At the DFT-r2SCAN level, the (001) surface of Hf4NbN5 [I4/m] shows an electron work function of 2.29 eV.

At the r2SCAN+rVV10 level, the (100) surface of Sc3AsTe3 [P21/m] shows an electron work function of 5.20 eV.

At the DFT-r2SCAN level, the (02-21) facet of trigonal In$_2$Te [P-3m1, #164] shows an electron work function of 3.79 eV.

According to DFT-r2SCAN, the (10-1) facet of monoclinic WGeAs [C2/m, #12] has an electron work function of 4.72 eV.

According to DFT-r2SCAN, the (041) facet of orthorhombic TaTmB$_4$ [Pbam, #55] has an electron work function of 4.00 eV.

According to DFT-r2SCAN, the (10-10) surface of Mg8Au6Al [R-3] has an electron work function of 4.00 eV.

At the DFT-r2SCAN level, the (100) facet of tetragonal Sc$_4$AsSe$_3$ [I4/mmm, #139] shows an electron work function of 3.05 eV.

At the r2SCAN+rVV10 level, the (11-22) facet of trigonal SrGe$_2$ shows an electron work function of 3.17 eV.

According to DFT-r2SCAN, the (111) surface of tetragonal Mn2B [I4/mcm] has an electron work function of 4.39 eV.

At the DFT-r2SCAN level, the (110) facet of tetragonal SnMgGd [I4/mmm, #139] shows an electron work function of 3.83 eV.

According to DFT-r2SCAN, the (101) facet of alpha-Ta$_5$Si$_3$ [I4/mcm, #140] has an electron work function of 4.15 eV.

According to DFT-r2SCAN, the (11-20) surface of V5Ge3C [P63/mcm] has an electron work function of 4.67 eV.

At the DFT-r2SCAN level, the (331) facet of cubic MnTi$_3$ [Fm-3m, #225] shows an electron work function of 3.78 eV.

According to DFT-PBEsol, the (31-1) facet of monoclinic Sn$_2$Ti$_5$ [C2/m, #12] has an electron work function of 4.30 eV.

At the DFT-r2SCAN level, the (102) facet of tetragonal Ni$_2$USi$_2$ [I4/mmm, #139] shows an electron work function of 3.69 eV.

According to DFT-r2SCAN, the (130) facet of orthorhombic AlU [Cmcm, #63] has an electron work function of 3.70 eV.

According to DFT-r2SCAN, the (01-15) facet of mu-phase Fe$_6$Ta$_7$ has an electron work function of 4.06 eV.

At the DFT-PBEsol level, the (210) surface of Ti6AuIn [Pm-3] shows an electron work function of 4.01 eV.

At the DFT-r2SCAN level, the (251) facet of orthorhombic Nb$_6$Si$_5$ [Ibam, #72] shows an electron work function of 4.18 eV.

According to DFT-r2SCAN, the (100) facet of FeSi-type RuSi [P2$_1$3, #198] has an electron work function of 4.61 eV.

At the DFT-PBEsol level, the (001) facet of monoclinic ZnAgSr$_3$ [P2$_1$/m, #11] shows an electron work function of 2.61 eV.

At the DFT-PBEsol level, the (201) facet of tetragonal CuSmSb$_2$ [P4/nmm, #129] shows an electron work function of 4.20 eV.

According to r2SCAN+rVV10, the (0001) facet of trigonal Bi$_3$TeSe$_2$ [P-3m1, #164] has an electron work function of 4.48 eV.

According to DFT-r2SCAN, the (0001) facet of hexagonal Hf$_2$S [P6$_3$/mmc, #194] has an electron work function of 4.93 eV.